trigonal PtKIO6 (space group P312)
functional: r²SCAN shifted to the HSE06 gap
ordinary refractive index at 589 nm: 2.11
index of refraction for c-polarized light (589 nm): 1.85

tetragonal zircon BiVO4 (space group I41/amd)
functional: r²SCAN
average net Bader charge per Bi atom: 2.16 e
average net Bader charge per V atom: 2.25 e
average net Bader charge per O atom: -1.10 e